We ran HSE06 on monoclinic Lu2Hf2O7 (C2/m) and found that its BTE-calculated κ_latt in the direction of easiest heat flow at 300 K (DFT-HSE06) is 5.84 W m-1 K-1.

When monoclinic YS2 (P21/c) (temperature: 300) is calculated with HSE06, the BTE-calculated κ_latt in the direction of easiest heat flow at 300 K (DFT-HSE06) is 3.01 W m-1 K-1, the average isotopically pure lattice thermal conductivity at 300 K (BTE, HSE06) is 2.84 W m-1 K-1, the four-phonon scattering fraction for heat-carrying phonons at 300 K (BTE, HSE06) is 6.5 %, the HSE06 BTE mean free path Λ_50 at 50% thermal conductivity accumulation at 300 K is 12.3 nm, the HSE06 lattice thermal conductivity in the a direction at 300 K from the phonon BTE is 2.72 W m-1 K-1 and the lattice contribution to the thermal conductivity along b at 300 K (Boltzmann transport, HSE06 hybrid functional) is 3.01 W m-1 K-1.

When rhombohedral Ca3UO6 (R-3) is calculated with HSE06, the BTE-calculated κ_latt in the direction of easiest heat flow at 300 K (DFT-HSE06) is 5.58 W m-1 K-1.

We ran HSE06 on tetragonal Al4Sb3As (I-42m) (temperature: 300) and found that its BTE-calculated κ_latt in the direction of easiest heat flow at 300 K (DFT-HSE06) is 42.20 W m-1 K-1, its average isotopically pure lattice thermal conductivity at 300 K (BTE, HSE06) is 41.76 W m-1 K-1, its four-phonon scattering fraction for heat-carrying phonons at 300 K (BTE, HSE06) is 16.0 %, its HSE06 BTE mean free path Λ_50 at 50% thermal conductivity accumulation at 300 K is 380.4 nm, its HSE06 lattice thermal conductivity in the a direction at 300 K from the phonon BTE is 42.20 W m-1 K-1 and its lattice contribution to the thermal conductivity along b at 300 K (Boltzmann transport, HSE06 hybrid functional) is 42.20 W m-1 K-1.

We ran HSE06 on orthorhombic CaGaO(BO3) (Ccc2) and found that its BTE-calculated κ_latt in the direction of easiest heat flow at 300 K (DFT-HSE06) is 4.08 W m-1 K-1.

When tetragonal CdZn4S5 (I-4) (temperature: 300) is calculated with HSE06, the BTE-calculated κ_latt in the direction of easiest heat flow at 300 K (DFT-HSE06) is 15.76 W m-1 K-1, the average isotopically pure lattice thermal conductivity at 300 K (BTE, HSE06) is 16.21 W m-1 K-1, the four-phonon scattering fraction for heat-carrying phonons at 300 K (BTE, HSE06) is 14.3 %, the HSE06 BTE mean free path Λ_50 at 50% thermal conductivity accumulation at 300 K is 300.9 nm, the HSE06 lattice thermal conductivity in the a direction at 300 K from the phonon BTE is 15.76 W m-1 K-1 and the lattice contribution to the thermal conductivity along b at 300 K (Boltzmann transport, HSE06 hybrid functional) is 15.76 W m-1 K-1.

We ran HSE06 on La2SeF4 (R-3m) and found that its BTE-calculated κ_latt in the direction of easiest heat flow at 300 K (DFT-HSE06) is 2.47 W m-1 K-1.

We ran HSE06 on monoclinic GaAl2P3 (Cc) and found that its BTE-calculated κ_latt in the direction of easiest heat flow at 300 K (DFT-HSE06) is 42.87 W m-1 K-1.